Computed values

Compound & Case & Method & Remark & Result \\
\hline
free-standing (001) slab of tetragonal (P42/nmc) ZrO2 with 6 cation layers & indexed on a 3.6 × 3.6 × 5.2 Å cell, in-plane lattice relaxed, with areas as cut, bare & HSE06 on r2SCAN+rVV10 geometries & not checked against measurements; the film left that phase as it relaxed, and what it became depends on the search & slab energy in excess of the bulk crystal divided by the total area of both surfaces 0.847 J/m^2; excess energy over the monoclinic bulk crystal (space group P21/c) 323.0 meV per cation; absolute value of the vacuum-level discontinuity across the film 0.00 eV \\
m-hafnium dioxide & interstitial N atom, net spin 0 μB at charge -1 and 1 μB at charge -2 & r2SCAN + one-dimensional multiphonon theory with HSE06 coupling & one charge is never the lowest (negative U); one vibration describes it poorly; the host also self-traps holes; other routes probably dominate; such values missed their lab check badly, and real capture can be far faster & direct nonradiative multiphonon hole capture cross section at T = 300 K, initial charge state -2 1.7e-20 cm² \\
gas-phase dissociation CH2(SiMe3)2 → (CH3)2SiCH2Si(CH3)3 + CH3 & parent molecule: bis(trimethylsilyl)methane & ωB97M-V//ωB97X-D3(BJ) & not checked against measurements & bond dissociation energy at 0 K 4.01 eV \\
HCl on F-passivated α-Al2O3(0001) with 5.1 terminal and 5.1 bridging F per nm² & coverage 0.73 per nm², intact & r2SCAN+rVV10 & - & surface deformation energy 0.59 eV; E(adsorbate in adsorbed geometry) − E(relaxed free adsorbate) 0.03 eV; ΔE_int of the deformed adsorbate and slab -1.07 eV; non-local van der Waals contribution to the adsorption energy -0.16 eV; change in zero-point vibrational energy on adsorption 0.07 eV; highest adsorbate harmonic frequency 2427 cm⁻¹ \\
H:Si(001)-2×1 & band of the bend of SiH bonded to B and two Si (mixed with the wag of BH2 bonded to two Si; the lower in wavenumber of 2 such; one mode per cell) at the reacting site after the step BH3(g) + H* → BH2* + H2(g) (at a surface Si atom), 2.4 nm² cell & rev-vdW-DF2 & not checked against measurements; the product may have lower forms & per-cell infrared absorption intensity for light polarized normal to the surface 0.6 km/mol \\
electron-induced dipolar dissociation of gaseous IrO2H2 into H⁻ and IrO2H⁺ & - & ωB97M-V//ωB97X-D3(BJ) & not checked against measurements & thermochemical reaction threshold ΔE(0 K) 12.03 eV \\
amorphous In-Zn oxide (In:Zn = 2:1) & O atom (neighbours In at 2.07 Å (which has 5 O), In at 2.12 Å (6 O), In at 2.14 Å (5 O), In at 2.45 Å (5 O); 2.38 Å from the defect) at an O vacancy holding one H (charge +1; as H on metal; the missing O was bonded to 3 In and 1 Zn; nearest metals Zn at 1.8 Å, In at 2.1 Å, In at 2.3 Å, In at 2.6 Å and In at 3.4 Å) & HSE06 ΔSCF on r2SCAN geometries & not checked against measurements; a learned potential made the glass; without the cell's charged background, about 0.2 eV higher per unit of positive charge & XPS chemical shift ΔE_b of the O 1s level relative to its mean in the defect-free film 0.03 eV \\
a-GeS2 & reaction Ge-S + HF → Ge-F + H-S of one molecule with one Ge-S bond, at one 2.27 Å bond picked as typical, with the attacked Ge bonded to 4 S, and the leaving S to 2 Ge at an angle of 82° to the bond, at the transition state & r2SCAN+rVV10 & a learned potential made the glass & imaginary-mode wavenumber with the rest of the host held rigid 27 cm⁻¹; interatomic distance from the attacked Ge center to the leaving-group S 4.00 Å; internuclear distance r between the attacked germanium and the fluorine of the attacking molecule 3.28 Å; F(molecule)–H(transferred) distance 1.00 Å; internuclear distance r from the migrating H to the leaving-group S 1.87 Å \\